[r²SCAN] Ag14InSb (space group Amm2), 121Sb Mössbauer spectroscopy: isomer shift at Sb nuclei (InSb standard) = -2.08 mm/s, Sb quadrupole interaction eQV_zz = 1.19 mm/s, zz component of the Sb electric-field-gradient tensor in its principal axis system = -2.71 ×10²¹ V/m², asymmetry parameter η of the Sb EFG tensor = 0.78
[r2SCAN+rVV10] Au2BiSb (space group Pmmn), 121Sb Mössbauer spectroscopy: isomer shift at Sb nuclei (InSb standard) = -2.41 mm/s, Sb quadrupole interaction eQV_zz = 1.36 mm/s, zz component of the Sb electric-field-gradient tensor in its principal axis system = -3.11 ×10²¹ V/m², asymmetry parameter η of the Sb EFG tensor = 0.00
[r²SCAN] Ni9SnSb2 (space group P4/mmm), 121Sb Mössbauer spectroscopy: isomer shift at Sb nuclei (InSb standard) = 3.02 mm/s, Sb quadrupole interaction eQV_zz = -0.17 mm/s, zz component of the Sb electric-field-gradient tensor in its principal axis system = 0.40 ×10²¹ V/m², asymmetry parameter η of the Sb EFG tensor = 0.00
[r2SCAN+rVV10] Zr3SbSe8 (space group R-3m), 121Sb Mössbauer spectroscopy: isomer shift at Sb nuclei (InSb standard) = -3.13 mm/s, Sb quadrupole interaction eQV_zz = 2.11 mm/s, zz component of the Sb electric-field-gradient tensor in its principal axis system = -4.80 ×10²¹ V/m², asymmetry parameter η of the Sb EFG tensor = 0.01
[r²SCAN] Ca3SbO6 (space group C2/m), 121Sb Mössbauer spectroscopy: isomer shift at Sb nuclei (InSb standard) = 8.40 mm/s, Sb quadrupole interaction eQV_zz = -3.35 mm/s, zz component of the Sb electric-field-gradient tensor in its principal axis system = 7.64 ×10²¹ V/m², asymmetry parameter η of the Sb EFG tensor = 0.22
[r²SCAN] Sc5SbSe5 (space group C2/m), 121Sb Mössbauer spectroscopy: isomer shift at Sb nuclei (InSb standard) = 1.52 mm/s, Sb quadrupole interaction eQV_zz = -0.64 mm/s, zz component of the Sb electric-field-gradient tensor in its principal axis system = 1.47 ×10²¹ V/m², asymmetry parameter η of the Sb EFG tensor = 0.18
[r2SCAN+rVV10] TaSbSe4 (space group C2/m), 121Sb Mössbauer spectroscopy: isomer shift at Sb nuclei (InSb standard) = -5.76 mm/s, Sb quadrupole interaction eQV_zz = -2.39 mm/s, zz component of the Sb electric-field-gradient tensor in its principal axis system = 5.46 ×10²¹ V/m², asymmetry parameter η of the Sb EFG tensor = 0.17
[r²SCAN] PtSnSb (space group P2_1/c), 121Sb Mössbauer spectroscopy: isomer shift at Sb nuclei (InSb standard) = -0.42 mm/s, Sb quadrupole interaction eQV_zz = 4.37 mm/s, zz component of the Sb electric-field-gradient tensor in its principal axis system = -9.98 ×10²¹ V/m², asymmetry parameter η of the Sb EFG tensor = 0.87
[r2SCAN+rVV10] BiSbS3 (space group Pnma), 121Sb Mössbauer spectroscopy: isomer shift at Sb nuclei (InSb standard) = -6.82 mm/s, Sb quadrupole interaction eQV_zz = 7.36 mm/s, zz component of the Sb electric-field-gradient tensor in its principal axis system = -16.8 ×10²¹ V/m², asymmetry parameter η of the Sb EFG tensor = 0.12
[r²SCAN] Zr8C3Sb2N3 (space group P-3m1), 121Sb Mössbauer spectroscopy: isomer shift at Sb nuclei (InSb standard) = 0.28 mm/s, Sb quadrupole interaction eQV_zz = 8.36 mm/s, zz component of the Sb electric-field-gradient tensor in its principal axis system = -19.1 ×10²¹ V/m², asymmetry parameter η of the Sb EFG tensor = 0.00
[r2SCAN+rVV10] ordered Ba2Sb0.5P0.5 (space group C2/c), 121Sb Mössbauer spectroscopy: isomer shift at Sb nuclei (InSb standard) = 1.05 mm/s, Sb quadrupole interaction eQV_zz = -2.13 mm/s, zz component of the Sb electric-field-gradient tensor in its principal axis system = 4.86 ×10²¹ V/m², asymmetry parameter η of the Sb EFG tensor = 0.91
[r2SCAN+rVV10] NiAu2Sb6 (space group P-31m), 121Sb Mössbauer spectrum: isomer shift at Sb nuclei (InSb standard) = -1.82 mm/s, Sb quadrupole interaction eQV_zz = 2.98 mm/s, zz component of the Sb electric-field-gradient tensor in its principal axis system = -6.79 ×10²¹ V/m², asymmetry parameter η of the Sb EFG tensor = 0.64
[r2SCAN+rVV10] KZnSb (space group P6_3/mmc), 121Sb Mössbauer spectroscopy: isomer shift at Sb nuclei (InSb standard) = 1.39 mm/s, Sb quadrupole interaction eQV_zz = 4.93 mm/s, zz component of the Sb electric-field-gradient tensor in its principal axis system = -11.3 ×10²¹ V/m², asymmetry parameter η of the Sb EFG tensor = 0.00
[r²SCAN] CoSbSe (space group P2_13), 121Sb Mössbauer spectroscopy: isomer shift at Sb nuclei (InSb standard) = -0.91 mm/s, Sb quadrupole interaction eQV_zz = -17.06 mm/s, zz component of the Sb electric-field-gradient tensor in its principal axis system = 38.9 ×10²¹ V/m², asymmetry parameter η of the Sb EFG tensor = 0.00
[r2SCAN+rVV10] C21H30CuF6Sb (space group R3), 121Sb Mössbauer spectroscopy: isomer shift at Sb nuclei (InSb standard) = 9.94 mm/s, Sb quadrupole interaction eQV_zz = 0.19 mm/s, zz component of the Sb electric-field-gradient tensor in its principal axis system = -0.44 ×10²¹ V/m², asymmetry parameter η of the Sb EFG tensor = 0.00
[r²SCAN] HfZrCSb (space group P-3m1), 121Sb Mössbauer spectroscopy: isomer shift at Sb nuclei (InSb standard) = 0.43 mm/s, Sb quadrupole interaction eQV_zz = 8.16 mm/s, zz component of the Sb electric-field-gradient tensor in its principal axis system = -18.6 ×10²¹ V/m², asymmetry parameter η of the Sb EFG tensor = 0.00
[r²SCAN] Al2SbO6 (space group P42/mnm), 121Sb Mössbauer spectrum: isomer shift at Sb nuclei (InSb standard) = 8.47 mm/s, Sb quadrupole interaction eQV_zz = -1.86 mm/s, zz component of the Sb electric-field-gradient tensor in its principal axis system = 4.25 ×10²¹ V/m², asymmetry parameter η of the Sb EFG tensor = 0.45
[r2SCAN+rVV10] Ba2CdSbP (space group P21/m), 121Sb Mössbauer spectrum: isomer shift at Sb nuclei (InSb standard) = 0.78 mm/s, Sb quadrupole interaction eQV_zz = 4.94 mm/s, zz component of the Sb electric-field-gradient tensor in its principal axis system = -11.3 ×10²¹ V/m², asymmetry parameter η of the Sb EFG tensor = 0.63
[r2SCAN+rVV10] BiSbCl6 (space group P1), 121Sb Mössbauer spectrum: isomer shift at Sb nuclei (InSb standard) = -7.08 mm/s, Sb quadrupole interaction eQV_zz = 9.37 mm/s, zz component of the Sb electric-field-gradient tensor in its principal axis system = -21.4 ×10²¹ V/m², asymmetry parameter η of the Sb EFG tensor = 0.35
[r2SCAN+rVV10] CsTl2SbCl6 (space group R3), 121Sb Mössbauer spectroscopy: isomer shift at Sb nuclei (InSb standard) = -9.76 mm/s, Sb quadrupole interaction eQV_zz = 2.48 mm/s, zz component of the Sb electric-field-gradient tensor in its principal axis system = -5.66 ×10²¹ V/m², asymmetry parameter η of the Sb EFG tensor = 0.00
[r2SCAN+rVV10] ZnSb2H4F16 (space group P-1), 121Sb Mössbauer spectroscopy: isomer shift at Sb nuclei (InSb standard) = 9.84 mm/s, Sb quadrupole interaction eQV_zz = 5.00 mm/s, zz component of the Sb electric-field-gradient tensor in its principal axis system = -11.4 ×10²¹ V/m², asymmetry parameter η of the Sb EFG tensor = 0.56
[r²SCAN] Ti4GaSbN2 (space group P-6m2), 121Sb Mössbauer spectroscopy: isomer shift at Sb nuclei (InSb standard) = 0.26 mm/s, Sb quadrupole interaction eQV_zz = 9.21 mm/s, zz component of the Sb electric-field-gradient tensor in its principal axis system = -21.0 ×10²¹ V/m², asymmetry parameter η of the Sb EFG tensor = 0.00
[r²SCAN] CaCo2SbN (space group Cmcm), 121Sb Mössbauer spectroscopy: isomer shift at Sb nuclei (InSb standard) = 2.23 mm/s, Sb quadrupole interaction eQV_zz = -3.42 mm/s, zz component of the Sb electric-field-gradient tensor in its principal axis system = 7.79 ×10²¹ V/m², asymmetry parameter η of the Sb EFG tensor = 0.35
[r²SCAN] SbP2O7 (space group P21/c), 121Sb Mössbauer spectrum: isomer shift at Sb nuclei (InSb standard) = -3.25 mm/s, Sb quadrupole interaction eQV_zz = -1.51 mm/s, zz component of the Sb electric-field-gradient tensor in its principal axis system = 3.44 ×10²¹ V/m², asymmetry parameter η of the Sb EFG tensor = 0.40